Simulation summary

[rev-vdW-DF2] DEZ adsorbed on the clean Cu(110) surface, coverage 0.93 per nm², intact (remark: the same calculation in r2SCAN+rVV10 missed its lab check): E_slab+ads − E_slab − E_ads,free = -1.43 eV
[optB88-vdW//rev-vdW-DF2] Al(CH3)ClI* → AlClI* + CH3* step on Al-terminated D0₂₃ ZrAl3(110) (remark: this method puts whole depositions too far uphill): reaction energy for separately adsorbed reactants and products = 0.22 eV
[r²SCAN+rVV10] amorphous SiO2 with 4.1 OH/nm², band of the C-C stretch of CH3 bonded to C (the lower in wavenumber of 2 such; 2 modes per cell) at the reacting site after the step O-H* + SiMe3(NEt2) → O-SiMe2(NEt2)* + CH4, 1.5 nm² cell (remark: one small patch, and a learned potential made the glass; the product may have lower forms): mean bond distance of the stretching bonds = 1.524 angstrom, longitudinal interatomic force constant (Cartesian IFC) of the bond = 18.1 eV/Å², relative weight of the specified vibration in the band = 28 %
[rev-vdW-DF2] Al/Ru-terminated RuAl(110) with adsorbed RuH2 (remark: some starts fell apart, so it may be short-lived): shortest adsorbate-surface Ru-Ru bond length = 2.41 angstrom, minimum adsorbate–surface Ru–Al distance = 2.57 angstrom, minimum adsorbate–surface H–Ru distance = 1.78 angstrom, intramolecular Ru–H bond length of the adsorbed species = 1.85 angstrom